Relaxed structures from a DFT study of these cases:
- solid Os(C14H20Si2) (C14H20Si2 has SMILES C[Si](C)(c1ccc[cH-]1)[Si](C)(C)[c-]1cccc1); molecular crystal
- gaseous Os(C14H20Si2) (C14H20Si2 has SMILES C[Si](C)(c1ccc[cH-]1)[Si](C)(C)[c-]1cccc1)

They can include metastable forms, forms that only their symmetry keeps from distorting, and reference structures, such as a clean host or a free molecule. Many lattices were held, and may come from another functional.

The crystal (Os(C14H20Si2)), relaxed in rev-vdW-DF2 with the lattice free:
{"group": "P2_1/c", "cell": {"a": 12.18, "b": 8.375, "c": 15.726, "beta": 117.33}, "sites": [["C", "4e", 0.0393, 0.594, 0.3251], ["C", "4e", 0.0988, 0.1408, 0.6237], ["C", "4e", 0.144, 0.6653, 0.6191], ["C", "4e", 0.163, 0.0058, 0.1197], ["C", "4e", 0.2016, 0.1032, 0.429], ["C", "4e", 0.2233, 0.7448, 0.5872], ["C", "4e", 0.2547, 0.029, 0.0861], ["C", "4e", 0.2921, 0.6244, 0.5667], ["C", "4e", 0.3528, 0.1416, 0.8848], ["C", "4e", 0.374, 0.6672, 0.8659], ["C", "4e", 0.3861, 0.0038, 0.3579], ["C", "4e", 0.4636, 0.7481, 0.8454], ["C", "4e", 0.4673, 0.1279, 0.675], ["C", "4e", 0.4861, 0.0262, 0.3332], ["H", "4e", 0.0245, 0.1434, 0.5493], ["H", "4e", 0.031, 0.0239, 0.7913], ["H", "4e", 0.0737, 0.6786, 0.2889], ["H", "4e", 0.0788, 0.0444, 0.6623], ["H", "4e", 0.0805, 0.7248, 0.64], ["H", "4e", 0.1091, 0.5845, 0.4007], ["H", "4e", 0.1353, 0.193, 0.4291], ["H", "4e", 0.1529, 0.5124, 0.9082], ["H", "4e", 0.1855, 0.1094, 0.6218], ["H", "4e", 0.2282, 0.6272, 0.078], ["H", "4e", 0.2768, 0.0916, 0.5027], ["H", "4e", 0.2882, 0.042, 0.8729], ["H", "4e", 0.2897, 0.1436, 0.0766], ["H", "4e", 0.3071, 0.7254, 0.8836], ["H", "4e", 0.3584, 0.6451, 0.5394], ["H", "4e", 0.3917, 0.1498, 0.6923], ["H", "4e", 0.4042, 0.1168, 0.844], ["H", "4e", 0.42, 0.1449, 0.9616], ["H", "4e", 0.478, 0.6236, 0.3462], ["H", "4e", 0.4793, 0.6403, 0.1781], ["Os", "4e", 0.3365, 0.6091, 0.7192], ["Si", "4e", 0.1141, 0.1598, 0.184], ["Si", "4e", 0.2689, 0.1613, 0.3468]]}

A free molecule (14 C, 20 H, 1 Os and 2 Si atoms), relaxed in rev-vdW-DF2:
37
pbc="F F F"
H 1.905 -2.76 2.086
H 0.181 -2.883 1.651
H 0.653 -2.133 3.191
H 2.139 0.664 3.185
H 3.357 -0.026 2.08
H 2.493 1.47 1.642
H -0.69 2.167 3.161
H -1.929 2.782 2.034
H -0.2 2.9 1.619
H -3.381 0.047 2.04
H -2.176 -0.631 3.167
H -2.512 -1.453 1.628
H 1.116 -2.14 -3.627
H 2.391 0.261 -3.632
H -2.349 -0.3 -3.656
H -1.073 2.102 -3.662
H 0.545 -2.781 -1.058
H 2.607 1.101 -1.066
H -2.595 -1.113 -1.085
H -0.533 2.769 -1.093
C 0.935 -2.238 2.131
C 2.382 0.486 2.125
C -0.959 2.261 2.096
C -2.406 -0.464 2.102
C 1.342 -1.533 -2.754
C 2.016 -0.263 -2.757
C -1.984 0.234 -2.783
C -1.309 1.503 -2.785
C 1.05 -1.874 -1.386
C 2.138 0.175 -1.391
C -2.122 -0.189 -1.414
C -1.034 1.859 -1.418
C 1.533 -0.815 -0.519
C -1.526 0.81 -0.546
Si 1.043 -0.551 1.288
Si -1.058 0.565 1.27
Os 0.011 -0.01 -1.866

A free molecule (14 C, 20 H, 1 Os and 2 Si atoms), relaxed in rev-vdW-DF2:
37
pbc="F F F"
H 2.924 -1.645 2.346
H 1.24 -1.758 2.916
H 2.228 -0.343 3.347
H 3.069 1.703 1.093
H 3.733 0.352 0.141
H 2.533 1.453 -0.585
H 0.349 3.384 1.248
H 0.161 2.788 2.914
H -1.266 3.341 1.998
H -1.347 0.059 3.42
H -1.975 -0.882 2.047
H -2.732 0.673 2.483
H -1.058 -3.524 -2.067
H 0.739 -2.274 -3.677
H -3.258 -0.303 -2.922
H -1.204 1.21 -3.86
H -0.626 -2.696 0.475
H 2.277 -0.671 -2.133
H -3.174 -0.247 -0.218
H 0.146 2.204 -1.733
C 2.008 -1.063 2.542
C 2.819 0.935 0.344
C -0.307 2.803 1.916
C -1.77 0.139 2.406
C -0.306 -2.805 -1.751
C 0.646 -2.146 -2.602
C -2.523 0.225 -2.319
C -1.436 1.022 -2.815
C -0.067 -2.367 -0.401
C 1.468 -1.305 -1.776
C -2.482 0.267 -0.883
C -0.727 1.555 -1.68
C 1.035 -1.422 -0.395
C -1.361 1.088 -0.46
Si 1.43 -0.18 0.974
Si -0.578 1.052 1.259
Os -0.607 -0.621 -1.59
